TiGa2Al (I-4m2), on the lattice of ZrGa2Al | SCAN | calculated band-gap energy 0.0 eV
NbSi5C6 (P3m1) | LDA | calculated band-gap energy 0.0 eV
cubic ordered RbCl₀.₂₅Br₀.₇₅ (Pm-3m, no. 221), +1.2% strain applied along the [110] axis | BEEF-vdW | calculated band-gap energy 4.3 eV
CdO (Fm-3m) | mBEEF (remark: doubtful: so small a gap may close between the k-points) | calculated band-gap energy 0.1 eV [observed: optical gap 2.3 eV (direct)]